Within SCAN, V6IrGe (space group Pm-3) is found to have a formation energy of -0.54 eV/atom.
Within TM, TiMo2CN2 (space group Cm, #8) is found to have a volume of 10.0 Å³/atom.
Within mBEEF, Sr3N2 (space group P-3m1) is found to have a volume of 26.1 Å³/atom.
In2GaP3 (space group P3m1, #156) (-1.5% (0001) biaxial strain) was studied in hybrid DFT (HSE06), where its calculated band gap equals 1.48 eV.
Within hybrid DFT (HSE06), Sc3InAlN5 (space group Imm2, #44) is found to have a volume of 11.0 Å³/atom.
Within DFT (r2SCAN), Ba2HfTaO6 (space group Fm-3m, #225) is found to have a bulk modulus of 186 GPa.
Hf3NbCN2 (space group I4mm) was studied in WC, where its density of states within about 0.2 eV of the Fermi level equals 0.375 states/eV per atom.
Within SOGGA, BaCoAsO6 (space group P312) is found to have a formation energy of -1.59 eV/atom.